First-principles data

When interstitial N at the coincidence interface of Al3Sc(111) with N-terminated WC-type TaN(0001) (minimum-energy site, areal solute density 1/0.87 nm⁻², commensurate 1:4 surface cells, θ = 0°, ε(TaN) = -1.6%, -1.6%) is calculated with DFT (r2SCAN) (remark: an idealized interface, with no sites tried inside the TaN), the nearest Al neighbour distance from the N solute is 1.79 Å, the nearest Sc neighbour distance from the N solute is 2.04 Å, the Bader charge of the nitrogen solute is -2.35 e and the Voronoi volume of the N solute is 10.2 Å3.
When interstitial N at the coincidence interface of Al-terminated θ-CuAl2(001) with O-terminated α-quartz SiO2(0001) (minimum-energy site, areal solute density 1/1.08 nm⁻², commensurate 3:5 surface cells, θ = 15°, ε(SiO2) = 3.5%, -0.4%) is calculated with DFT (r2SCAN) (remark: an idealized interface, with no sites tried inside the SiO2; the partner has distorted), the nearest Al neighbour distance from the N solute is 1.82 Å, the nearest Cu neighbour distance from the N solute is 2.00 Å and the Voronoi volume of the N solute is 12.2 Å3.
When N (interstitial) at the (110) RuAl // (0001) Ti coincidence interface (lowest-energy site, 1 solute per 1.26 nm², 10:18 coincidence of surface cells, 5.3° rotation, Ti strained -2.2% and -4.2%) is calculated with DFT (r2SCAN) (remark: an idealized interface, with no sites tried inside the Ti), the nearest Al neighbour distance from the N solute is 1.91 Å, the nearest Ti neighbour distance from the N solute is 1.97 Å, the nearest Ru neighbour distance from the N solute is 2.09 Å and the Voronoi volume of the N solute is 8.3 Å3.
We ran DFT (r2SCAN) on N interstitial at the Σ5 (310)[001] symmetric tilt grain boundary in CsCl-type RuAl (most favorable segregation site, 1 solute per 0.84 nm²) and found that its nearest Al neighbour distance from the N solute is 1.80 Å, its nearest Ru neighbour distance from the N solute is 2.11 Å, its Bader charge of the nitrogen solute is -2.10 e and its Voronoi volume of the N solute is 9.7 Å3.